Calculated properties

GGA-PBEsol run on tetragonal Ba2CdWO6 in I4/m, pressure: 2 GPa finished: lowest optical phonon at the zone centre (negative if imaginary) = 46.27 cm⁻¹